thermal ALD of Rh on Rh(111) from Rh(cod)Cp, then O3, doses: 10 Pa for 2 s then 100 Pa for 10 s, with 5 s purges, cod: 1,5-cyclooctadiene by a mean-field microkinetic model on RPBE//rev-vdW-DF2 (worse than guessing on published processes) (remark: this model missed its lab check; the model has no sink for the precursor's carbon, so any that stays limits growth; no growth of Rh; that may be false, as this functional puts deposition too far uphill) => net Rh GPC at 400 °C -0.14 atoms/nm²